First-principles data

formula  space group  case  functional  remark  calculated VBM–CBM gap [eV]  experiment
ZrAgZnC2  I-4m2  at 1.5 GPa  DFT (PBEsol)  -  0.00  -
orthorhombic cadmium zinc telluride (Cd2ZnTe3)  No. 36  +2% (010) biaxial strain  DFT (PBEsol)  -  0.64  -
orthorhombic potassium lanthanum titanium oxide (KLaTi2O6)  No. 38  -  rVV10+U  -  2.31  -
Mo2SSe3  -  freestanding sheet, +1.6% uniaxial strain along the shortest lattice vector  DFT (PBEsol)  -  1.55  -
cubic perovskite CsCdF3  -  +1.2% shear, axes [001] and [110]  HSE06@PBE  -  5.22  -
hexagonal GeSb4Te7  P-3m1  -2.4% biaxial strain in the (0001) plane, other dimensions held  HSE06@PBE  doubtful: the step to a band edge, which was taken from another method's bands, may not hold here  0.27  GeSb4Te7 (amorphous): optical gap = 0.5 eV (film, optical transmission)
PtCuAl2  P21  +1.2% shear strain between [100] and [010]  DFT (PBE)  -  0.00  -
ScTe  P63/mmc  +2% uniaxial strain along [0001]  AM05  -  0.00  -
orthorhombic SnGe2O6  No. 21  same cell size and shape as SnSi2O6  HSE06@PBE  -  4.72  -
ZrSiO4  F222  -  WC  -  4.86  ZrSiO4 (amorphous): band gap = 6.0 eV
cubic Mg4HfSiO8  No. 216  -  DFT (PBEsol)  -  4.26  -
rock-salt BaSe  Fm-3m  at 1.5 GPa  GW (G0W0@PBE)  -  2.90  BaSe (Fm-3m) at ambient pressure: band gap = 3.7 eV